DFT results

compound  symmetry  system  theory  energy of substitution [eV]
Mg3HgZn2Te6  No. 156  Ag_Hg, 1 in 4  PBEsol  0.6